Calculated properties

| Compound | Space group | Case | Functional | Remark | Isotropic hyperfine interaction with the ²⁹Si nucleus [MHz] | Anisotropic HF interaction constant b for ²⁹Si (defined by A∥ = a + 2b) [MHz] |
|---|---|---|---|---|---|---|
| diamond cubic Si | Fd-3m | interstitial Fe, charge 0, spin 1, about Td symmetry, nucleus: Si with 4 Si at 2.35 to 2.38 Å and 1 Fe at 2.74 Å, 2.74 Å from the atom with the most spin, mean of 6 alike | r2SCAN on HSE06 geometries | the isotropic part lacks core polarization | -4.11 | 1.03 |